Simulation summary

When the strontium yttrium fluoride SrYF5 [P4/mmm, No. 123] is calculated with HSE, the calculated electronic band gap is 8.58 eV.
We ran HSE on the lanthanum manganese selenide LaMn4Se8 [R-3m, No. 166] and found that its calculated electronic band gap is 0.00 eV.
When CuPdF4 [Pc] is calculated with HSE, the calculated electronic band gap is 3.82 eV.
When Fr3PuF7 [Cm] is calculated with r²SCAN, the calculated electronic band gap is 1.75 eV.